Relaxed structures from a DFT study of MoCl5 adsorbed on Si(100)-(2×1), with one F on each dimer atom

They can include metastable forms and reference structures, such as a clean host or a free molecule. Learned potentials proposed many of the starting structures, and made any amorphous part.

A slab (Cl5F8H16MoSi56, net moment 1 μB), relaxed in r2SCAN+rVV10 with the first 32 atoms held:
86
Lattice="10.8715 0 0 0 10.8715 0 0 0 31" pbc="T T F"
H 0.805 0.805 5.004
H 6.24 0.804 5
H 1.912 1.912 5.004
H 7.35 1.914 5
H 3.523 3.523 5.004
H 8.957 3.522 5
H 4.63 4.63 5.004
H 10.068 4.632 5
H 0.804 6.24 5
H 6.241 6.241 5.004
H 7.348 7.348 5.004
H 1.914 7.35 5
H 3.522 8.957 5
H 8.959 8.959 5.004
H 4.632 10.068 5
H 10.066 10.066 5.004
Si 0 0 5.927
Si 5.436 0 5.927
Si 2.718 2.718 5.927
Si 8.154 2.718 5.927
Si 0 5.436 5.927
Si 5.436 5.436 5.927
Si 2.718 8.154 5.927
Si 8.154 8.154 5.927
Si 4.077 1.359 7.286
Si 9.513 1.359 7.286
Si 1.359 4.077 7.286
Si 6.795 4.077 7.286
Si 4.077 6.795 7.286
Si 9.513 6.795 7.286
Si 1.359 9.513 7.286
Si 6.795 9.513 7.286
Si 8.132 0.018 8.643
Si 5.446 2.698 8.643
Si 10.856 2.74 8.646
Si 8.186 5.415 8.638
Si 2.696 5.453 8.646
Si 0.02 8.123 8.642
Si 5.417 8.178 8.641
Si 2.736 10.862 8.643
Si 1.366 1.372 9.942
Si 4.061 4.067 9.941
Si 6.813 6.802 9.913
Si 9.509 9.499 9.921
Si 6.785 1.359 10.064
Si 9.53 4.089 10.075
Si 1.35 6.781 10.078
Si 4.072 9.521 10.063
Si 5.46 5.431 11.214
Si 0.006 10.854 11.228
Si 2.694 2.739 11.313
Si 8.157 8.149 11.269
Si 8.157 2.723 11.43
Si 2.708 8.158 11.441
Si 5.419 0.009 11.465
Si 0.009 5.431 11.511
Si 9.568 1.294 12.66
Si 6.755 4.141 12.697
Si 4.158 6.745 12.652
Si 6.835 9.461 12.72
Si 1.297 9.566 12.721
Si 4.008 1.417 12.759
Si 1.393 4.019 12.847
Si 9.458 6.858 12.765
Si 4.983 3.215 13.929
Si 3.299 4.95 13.884
Si 7.635 5.941 13.934
Si 5.924 7.649 13.913
Si 10.347 8.7 13.935
Si 8.637 10.401 13.896
Si 2.198 0.485 13.954
Si 0.444 2.157 13.968
F 2.589 0.025 15.438
F 10.669 2.336 15.421
F 5.468 2.851 15.41
F 3.141 5.62 15.388
F 5.491 8.019 15.411
F 8.254 10.812 15.396
F 7.965 5.539 15.45
F 10.698 8.43 15.472
Cl 0.291 5.325 15.857
Cl 2.495 3.021 16.508
Mo 2.008 5.118 17.405
Cl 2.081 7.385 17.525
Cl 4.166 5.112 18.146
Cl 0.866 4.571 19.184

A slab (Cl5F8H16MoSi56, net moment 1 μB), relaxed in r2SCAN+rVV10 with the first 32 atoms held:
86
Lattice="10.8715 0 0 0 10.8715 0 0 0 31" pbc="T T F"
H 0.805 0.805 5.004
H 6.24 0.804 5
H 1.912 1.912 5.004
H 7.35 1.914 5
H 3.523 3.523 5.004
H 8.957 3.522 5
H 4.63 4.63 5.004
H 10.068 4.632 5
H 0.804 6.24 5
H 6.241 6.241 5.004
H 7.348 7.348 5.004
H 1.914 7.35 5
H 3.522 8.957 5
H 8.959 8.959 5.004
H 4.632 10.068 5
H 10.066 10.066 5.004
Si 0 0 5.927
Si 5.436 0 5.927
Si 2.718 2.718 5.927
Si 8.154 2.718 5.927
Si 0 5.436 5.927
Si 5.436 5.436 5.927
Si 2.718 8.154 5.927
Si 8.154 8.154 5.927
Si 4.077 1.359 7.286
Si 9.513 1.359 7.286
Si 1.359 4.077 7.286
Si 6.795 4.077 7.286
Si 4.077 6.795 7.286
Si 9.513 6.795 7.286
Si 1.359 9.513 7.286
Si 6.795 9.513 7.286
Si 8.137 0.02 8.642
Si 5.454 2.708 8.643
Si 10.852 2.735 8.642
Si 8.164 5.418 8.643
Si 2.7 5.459 8.646
Si 0.032 8.133 8.64
Si 5.413 8.172 8.646
Si 2.738 10.841 8.64
Si 1.357 1.343 9.921
Si 4.082 4.091 9.941
Si 6.78 6.789 9.941
Si 9.529 9.515 9.921
Si 6.79 1.364 10.058
Si 9.508 4.081 10.058
Si 1.376 6.809 10.078
Si 4.063 9.496 10.078
Si 2.726 2.698 11.229
Si 8.174 8.146 11.229
Si 5.411 5.46 11.306
Si 0.008 10.864 11.269
Si 5.425 0 11.435
Si 8.147 2.725 11.448
Si 0.001 5.447 11.435
Si 2.723 8.149 11.519
Si 9.559 1.313 12.711
Si 4.018 1.402 12.719
Si 1.41 4.009 12.659
Si 6.739 4.133 12.731
Si 9.47 6.853 12.718
Si 6.863 9.462 12.659
Si 1.298 9.574 12.776
Si 4.121 6.751 12.856
Si 2.198 0.541 13.942
Si 0.488 2.243 13.9
Si 4.936 3.2 13.921
Si 3.184 4.859 13.929
Si 7.672 5.935 13.921
Si 6.014 7.687 13.929
Si 10.331 8.674 13.941
Si 8.629 10.384 13.901
F 0.1 2.662 15.398
F 5.315 2.819 15.434
F 2.638 4.981 15.436
F 8.053 5.556 15.433
Cl 2.869 8.007 15.446
F 5.894 8.232 15.437
F 8.209 10.771 15.398
F 2.566 0.274 15.478
F 10.598 8.305 15.478
Cl 4.944 5.927 17.066
Mo 3.437 7.441 17.68
Cl 1.295 6.896 17.967
Cl 3.991 9.581 17.965
Cl 3.825 7.053 19.899

A slab (Cl5F8H16MoSi56, net moment 1 μB), relaxed in r2SCAN+rVV10 with the first 32 atoms held:
86
Lattice="10.8715 0 0 0 10.8715 0 0 0 31" pbc="T T F"
H 0.805 0.805 5.004
H 6.24 0.804 5
H 1.912 1.912 5.004
H 7.35 1.914 5
H 3.523 3.523 5.004
H 8.957 3.522 5
H 4.63 4.63 5.004
H 10.068 4.632 5
H 0.804 6.24 5
H 6.241 6.241 5.004
H 7.348 7.348 5.004
H 1.914 7.35 5
H 3.522 8.957 5
H 8.959 8.959 5.004
H 4.632 10.068 5
H 10.066 10.066 5.004
Si 0 0 5.927
Si 5.436 0 5.927
Si 2.718 2.718 5.927
Si 8.154 2.718 5.927
Si 0 5.436 5.927
Si 5.436 5.436 5.927
Si 2.718 8.154 5.927
Si 8.154 8.154 5.927
Si 4.077 1.359 7.286
Si 9.513 1.359 7.286
Si 1.359 4.077 7.286
Si 6.795 4.077 7.286
Si 4.077 6.795 7.286
Si 9.513 6.795 7.286
Si 1.359 9.513 7.286
Si 6.795 9.513 7.286
Si 8.132 0.025 8.649
Si 5.45 2.699 8.649
Si 10.85 2.738 8.648
Si 2.709 5.426 8.628
Si 8.186 5.405 8.643
Si 0.006 8.156 8.641
Si 5.42 8.179 8.638
Si 2.734 10.862 8.646
Si 1.359 1.37 9.948
Si 6.808 6.796 9.907
Si 4.064 4.053 9.959
Si 1.347 6.763 9.995
Si 9.522 9.553 9.961
Si 6.791 1.364 10.077
Si 9.51 4.056 10.089
Si 4.088 9.536 10.059
Si 5.458 5.424 11.225
Si 8.144 8.174 11.239
Si 0.016 0.05 11.32
Si 2.692 2.701 11.325
Si 2.725 8.098 11.338
Si 0.012 5.444 11.432
Si 5.424 0.036 11.491
Si 8.15 2.691 11.499
Si 4.169 6.77 12.634
Si 1.298 9.437 12.608
Si 6.719 4.13 12.731
Si 9.424 6.829 12.676
Si 6.854 9.475 12.721
Si 9.572 1.306 12.845
Si 4.002 1.442 12.82
Si 1.446 4.084 12.752
Si 3.235 5.07 13.924
Si 7.612 5.963 13.897
Si 5.932 7.668 13.895
Si 10.383 8.578 13.887
Si 4.912 3.298 13.996
Si 8.678 10.293 13.962
Si 2.697 10.691 13.96
Si 10.739 2.955 14.119
F 9.646 4.182 14.122
F 3.802 9.746 14.633
F 2.84 5.788 15.306
F 7.919 5.694 15.449
F 5.594 7.941 15.435
F 10.803 8.148 15.376
Cl 1.392 0.267 15.51
F 5.367 2.931 15.488
F 8.266 10.489 15.497
Cl 8.861 2.399 16.377
Cl 2.346 3.175 16.371
Mo 0.082 3.255 16.713
Cl 10.617 5.351 17.236
Cl 0.345 1.879 18.484

A slab (Cl5F8H16MoSi56, net moment 1 μB), relaxed in r2SCAN+rVV10 with the first 32 atoms held:
86
Lattice="10.8715 0 0 0 10.8715 0 0 0 31" pbc="T T F"
H 0.805 0.805 5.004
H 6.24 0.804 5
H 1.912 1.912 5.004
H 7.35 1.914 5
H 3.523 3.523 5.004
H 8.957 3.522 5
H 4.63 4.63 5.004
H 10.068 4.632 5
H 0.804 6.24 5
H 6.241 6.241 5.004
H 7.348 7.348 5.004
H 1.914 7.35 5
H 3.522 8.957 5
H 8.959 8.959 5.004
H 4.632 10.068 5
H 10.066 10.066 5.004
Si 0 0 5.927
Si 5.436 0 5.927
Si 2.718 2.718 5.927
Si 8.154 2.718 5.927
Si 0 5.436 5.927
Si 5.436 5.436 5.927
Si 2.718 8.154 5.927
Si 8.154 8.154 5.927
Si 4.077 1.359 7.286
Si 9.513 1.359 7.286
Si 1.359 4.077 7.286
Si 6.795 4.077 7.286
Si 4.077 6.795 7.286
Si 9.513 6.795 7.286
Si 1.359 9.513 7.286
Si 6.795 9.513 7.286
Si 8.134 0.02 8.644
Si 5.456 2.698 8.642
Si 10.852 2.738 8.644
Si 8.174 5.416 8.642
Si 2.698 5.456 8.643
Si 0.02 8.135 8.642
Si 5.416 8.174 8.643
Si 2.737 10.852 8.642
Si 1.359 1.358 9.931
Si 4.077 4.075 9.929
Si 6.797 6.795 9.929
Si 9.514 9.513 9.931
Si 6.795 1.36 10.069
Si 9.512 4.077 10.069
Si 1.358 6.795 10.068
Si 4.077 9.514 10.068
Si 0.001 0 11.261
Si 2.719 2.717 11.258
Si 5.438 5.434 11.253
Si 8.156 8.153 11.257
Si 5.435 0.002 11.461
Si 8.154 2.718 11.462
Si 10.87 5.437 11.461
Si 2.716 8.156 11.458
Si 9.568 1.304 12.73
Si 4.021 1.415 12.731
Si 1.413 4.02 12.725
Si 6.739 4.134 12.728
Si 4.133 6.739 12.716
Si 9.457 6.851 12.731
Si 6.852 9.459 12.724
Si 1.304 9.568 12.732
Si 2.215 0.504 13.935
Si 0.502 2.217 13.934
Si 4.932 3.224 13.933
Si 3.22 4.937 13.92
Si 7.648 5.94 13.933
Si 5.935 7.652 13.919
Si 10.368 8.658 13.935
Si 8.655 10.37 13.933
F 2.6 0.117 15.441
F 0.113 2.609 15.436
F 5.325 2.835 15.437
F 2.819 5.346 15.416
F 8.039 5.548 15.436
F 5.524 8.054 15.414
F 10.755 8.272 15.44
F 8.263 10.76 15.435
Cl 2.67 8.171 17.334
Cl 5.44 5.449 17.548
Mo 4.021 6.853 18.536
Cl 2.364 5.252 18.594
Cl 5.594 8.54 18.568
Cl 3.876 7.014 20.761
